When a homonuclear pair of neutral aluminum atoms in isolation (putative electronic ground state) is calculated with scalar-relativistic r²SCAN, the ΔE from the lowest to the next-lowest electronic configuration found at R = 0.6 Å is 0.59 eV, the ΔE from the lowest to the next-lowest electronic configuration found at R = 0.7 Å is 0.30 eV, the ΔE from the lowest to the next-lowest electronic configuration found at R = 0.8 Å is 0.69 eV, the ΔE from the lowest to the next-lowest electronic configuration found at R = 0.9 Å is 0.71 eV, the ΔE from the lowest to the next-lowest electronic configuration found at R = 1 Å is 0.56 eV and the ΔE from the lowest to the next-lowest electronic configuration found at R = 1.1 Å is 0.41 eV.